## monoclinic Pb2BeSi2O7 (space group C2/c)
DD-r2SCANH with spin-orbit coupling results
smallest vertical gap relative to the band gap Eg, both from DD-r2SCANH: 0.05 eV

## monoclinic Y2HfO5 (space group C2/c)
HSE06 hybrid DFT results
theoretical bandgap energy: 6.2 eV

## tetragonal Ag2PbBeS4(213) slab (space group I-4)
r2SCAN+rVV10 results
remark: may be polar
surface energy σ: 0.6 J/m^2

## trigonal RbScHf2Se6 (space group P-31m)
r2SCAN+rVV10 results
average surface energy of the equilibrium crystal shape: 0.39 J/m^2
area fraction of the dominant facet family in the Wulff shape: 43 %
flatness of the Wulff construction: 2.17
Wulff shape elongation: 1
sphericity of the Wulff shape: 0.83
formation energy E_f of 5 nm NPs: -1.585 eV/atom

## Ca3Mn2(CN2)5 (space group C2/m)
r2SCAN+rVV10 results
closest approach in energy of the top valence band to the next lower band around the VBM: 0.00 eV
effective hole mass mh* along the direction of smallest mass: 1.86 m₀
largest principal effective mass of holes: 5.66 m₀
splitting between the spin-up and spin-down valence band maxima: 0.00 eV
splitting between the top two valence bands at the VBM: 0.02 eV

## cubic Cd9Te7Se2 (space group F-43m)
HSE06 hybrid DFT results
theoretical bandgap energy: 1.0 eV

## hexagonal BaSi2 (space group P6/mmm), face: (0 0 1)
r2SCAN+rVV10 results
average surface energy of the equilibrium crystal shape: 0.54 J/m^2
area fraction of the dominant facet family in the Wulff shape: 54 %
flatness of the Wulff construction: 1
Wulff shape elongation: 1.4
sphericity of the Wulff shape: 0.92
formation energy E_f of 5 nm NPs: -0.317 eV/atom

## ZrN (space group P63/mmc)
r2SCAN+rVV10 results
ΔEf: -2.0 eV/atom
experiment: ZrN (Fm-3m): formation enthalpy = -87 kcal/mol (298 K)

## Cs2Li2CuGaSe4 (space group C222)
r2SCAN meta-GGA results
mass density: 4.62 g/cm^3
energy relative to competing phases: 23 meV per atom
cohesive energy per atom: 3.30 eV/atom

## monoclinic MgCd2BeS4(100) slab (space group Pc)
r2SCAN meta-GGA results
surface energy σ: 0.5 J/m^2

## trigonal Ga2SbAsSe2 (space group P3m1), H_i center
the study of a defect (r2SCAN+rVV10, against HSE06's band edges) results
defect formation energy at mid-gap under the most favorable growth conditions: 1.24 eV

## tetragonal Ti2FeZn2 (space group I4/mmm)
r2SCAN meta-GGA results
modulus of rigidity: 57 GPa
elastic modulus: 148 GPa

## rhombohedral Ca2Y2HfCO2N2 (space group R3m)
r2SCAN meta-GGA results
K0: 151 GPa

## Rb3HoO3 (space group C2/m)
r2SCAN meta-GGA results
ε_STH − ε_VBM: 1.32 eV
EST (hole): 0.55 eV

## orthorhombic NiSbAsO4 (space group Pmc21)
r2SCAN+U results
atomic volume: 14 Å³/atom

## monoclinic Y2Se3 (space group C2/m)
G0W0 from r2SCAN (with r2SCAN's spin-orbit coupling added) results
theoretical minimum direct band gap (G0W0+SOC): 3.02 eV
theoretical direct QP gap minus fundamental QP gap (G_0W_0, SOC included): 0.57 eV

## triclinic V13O14 (space group P-1)
r2SCAN meta-GGA results
modulus of rigidity: 85 GPa
elastic modulus: 221 GPa

## orthorhombic Ti3SiB5 (space group Cmcm)
r2SCAN meta-GGA results
ΔEf: -1.0 eV/atom

## orthorhombic Hf3ReOsHg2 (space group Cmcm)
r2SCAN meta-GGA results
K0: 126 GPa

## tetragonal Li2O (space group P42/mnm)
r2SCAN meta-GGA results
ΔEf: -1.9 eV/atom
experiment: Li2O (anti-fluorite, Fm-3m): formation enthalpy = -142.6 kcal/mol (298 K)

## MgSi2C2 (space group R-3m)
r2SCAN meta-GGA results
mass density: 3.08 g/cm^3
energy relative to competing phases: 91 meV per atom
cohesive energy per atom: 5.40 eV/atom

## MgCd3S4 (space group P-43m)
r2SCAN+rVV10 results
ionisation energy of a hydrogen-like donor: 45.7 meV
effective donor Bohr radius aD: 19.5 Å
effective static dielectric constant seen by a point charge: 8.1

## tetragonal ScVN (space group P4/nmm)
r2SCAN meta-GGA results
K0: 181 GPa

## triclinic Al5Cr2V5O18 (space group P-1)
r2SCANh results
largest local moment: 2.39 Bohr magnetons
μ0M: 0.00 T
lowest energy among non-FM spin configurations, referenced to FM: -29 meV per magnetic atom